When a Ti substitutional on Al (Ti_Al) in cubic aluminum antimonide is calculated with DD-RSH-CAM, the zero phonon line (electron capture at charge 0) is 0.92 eV, the relaxation energy (electron capture at charge 0) is 0.10 eV, the mean phonon energy (electron capture at charge 0) is 35 meV, the emission peak if radiative (electron capture at charge 0) is 0.82 eV and the emission width at 300 K (electron capture at charge 0) is 0.18 eV.
We ran r2SCAN+rVV10 on Hg₂CdTe₂S in Cmc2₁ and found that its field gradient Vzz (Hg) is -3.36 ×10²¹ V/m², its field gradient's asymmetry (Hg) is 0.92, its quadrupole coupling size (Hg) is 31.5 MHz and its highest NQR line (Hg) is 17.8 MHz.
When tetragonal In(101)/TaN(101̄0) (P6̄2m) is calculated with r2SCAN+rVV10, the work of separation is 2.18 J/m², the shortest distance across is 2.35 Å and the contact potential is -0.75 eV.
When SiO₂(001) (P4₁2₁2)/rhombohedral NaInS₂(101̄4) is calculated with r2SCAN+rVV10, the interface dipole is 2.04 eV.
We ran r2SCAN+rVV10 on uranyl metaborate (UB₂O₆) in C2/c (temp. 300 K) and found that its median free path (heat carriers) is 7.9 nm and its median lifetime (heat carriers) is 3.2 ps.
We ran r2SCAN with HSE06 band edges on Tb on Hf's site in Hf3GeO8 in I-42m (site 2a at 0 0 0, in the growth that favours it most) and found that its formation energy with Fermi level in mid gap is -0.57 eV.
When tetragonal Pd₄S(110)/orthorhombic Si₂N₂O(100) is calculated with r2SCAN+rVV10 (remark: this method failed a lab check: work of separation), the work of separation is 1.87 J/m².
We ran r2SCAN with HSE06 band edges on a Fe substitutional on Sn (Fe_Sn) in In₂SnO₅ in Cmcm (remark: further charges may be stable) and found that its transition level below conduction band (0/-1) is 0.69 eV.
When a neutral Nb vacancy (V_Nb) in Nb₂Rh₄Zn₃ in C2/m (at the Nb-rich extreme) is calculated with r2SCAN meta-GGA, the unrelaxed formation energy is 3.12 eV.
When cobalt triantimonide skutterudite (temp. 300 K) is calculated with r2SCAN meta-GGA, the four phonon percent of heat carrying phonons scattering is 3 and the tunnelling percent of conductivity is 1.
We ran r2SCAN meta-GGA on barium disilicate (BaSi₂O₅) in C2/c (temp. 300 K) and found that its frequency below which heat is carried in 100 nm grains (50%) is 159 cm-1.
When Cs₅Re₂N₆ in C2/c is calculated with r2SCAN+rVV10, the energy of formation is -0.46 eV per atom.
We ran HSE06 hybrid DFT on As on C's site next to As on C's site in C in Fd-3m (remark: As_C–As_C(0) is lower with its parts further apart; As_C–As_C(-1) is lower with its parts further apart) and found that its metastable transition level above valence band (0/-1) is 5.04 eV and its metastable transition level below conduction band (0/-1) is 0.26 eV.
We ran r2SCAN meta-GGA on Ba₂PtAl₂ in R3̄m and found that its energy of formation is -0.66 eV per atom.
We ran r2SCAN meta-GGA on FeGaAl in Pmmm and found that its field gradient Vzz (Fe) is -0.95 ×10²¹ V/m² and its field gradient's asymmetry (Fe) is 0.77.
When CoPt2Zn in P4/mmm is calculated with r2SCAN meta-GGA, the states at Fermi level with spin-orbit coupling is 0.35 per eV per atom.
We ran GW (G0W0 from r2SCAN) on Cu₆SnWSe₈ in F4̄3m and found that its theoretical band gap is 0.98 eV.
When FeBAs₂O₆ in C2/c is calculated with r2SCAN + spin-orbit coupling, the orbital moments (spins along [0.13 0 1], Fe) is 0.018 μB and the orbital moments (spins along b, Fe) is 0.018 μB.
We ran r2SCAN + spin-orbit coupling on CrNiP₂ in Pmc2₁ and found that its orbital moments (spins along a, Cr) is 0.003 μB and its orbital moments (spins along c, Cr) is -0.008 μB.
When a Nb vacancy (V_Nb) in foordite (tin niobate) (at the allowed chemical potentials that minimize its formation energy) is calculated with r2SCAN with HSE06 band edges, the formation energy with Fermi level at valence band top (charge -1) is 5.24 eV, the formation energy with Fermi level at valence band top (charge -3) is 7.50 eV and the formation energy with Fermi level at valence band top (charge -5) is 10.97 eV.
When Ni₂InO₄ in Fd3̄m is calculated with r2SCAN+U, the colour CIELAB (L*) is 37, the colour CIELAB (a*) is 17, the colour CIELAB (b*) is -1 and the colour CIELAB (C*) is 17.
We ran r2SCAN with HSE06 band edges on vanadium on the Sn site in SrSnV₂O₈ in C2/c (at the allowed chemical potentials that minimize its formation energy) and found that its formation energy with Fermi level at valence band top (charge 0) is 0.26 eV.
When La3NiIr in C2/m is calculated with r2SCAN meta-GGA, the field gradient Vzz (Ir) is -17.9 ×10²¹ V/m² and the field gradient's asymmetry (Ir) is 0.48.
We ran r2SCAN + spin-orbit coupling on CoNi₈Ir₂ in C2/m and found that its orbital moments (spins along [0.64 0 1], Co) is 0.071 μB, its orbital moments (spins along [0.64 0 1], Ir) is 0.086 μB and its orbital moments (spins along b, Ir) is 0.090 μB.